crystal & theory & carbon-hydrogen distance in the activated complex (bond being broken) [Å] & H-O separation at the saddle point for the nascent bond [Å] & abs(ν_imag) at the TS, rigid slab [1/cm] & q_Bader(ads) at the TS [e] & zero-point energy correction to the forward activation energy [eV] \\
\hline
the reaction CCHCCH2O* + O* → CCHCCHO* + OH* on Ru(10-11) & rev-vdW-DF2 & 1.52 & 1.17 & 1421 & -1.86 & -0.18 \\